According to r2SCAN meta-GGA, the SrCuCo2F8(100) surface (space group Cmmm, no. 65) (thickness t = 10.2 Å) has an ionization potential of 5.90 eV.

At the DFT (PBEsol) level, TaW2Al (space group Immm, no. 71) shows a density of states within about 0.4 eV of the Fermi level of 0.923 states/eV per atom, a shear modulus (Hill average) of 51.69 GPa, a Young's modulus (Hill average) of 144.3 GPa, a Poisson's ratio (Hill average) of 0.396, a longitudinal speed of sound in a polycrystal of 4.455 km/s and a transverse speed of sound in a polycrystal of 1.851 km/s.

At the rev-vdW-DF2 level, Se substituting for O (site 1 of 2) in MoO2 (space group R3m) (1 in 24) shows a theoretical widest gap near the Fermi level of 0.686 eV and a theoretical gap between filled and empty levels of 0.686 eV.

At the r2SCAN meta-GGA level, Hg7ZnTe8 (space group Pm) shows a lattice constant a of 7.990 Å, a lattice constant b of 4.600 Å and a lattice constant c of 15.29 Å.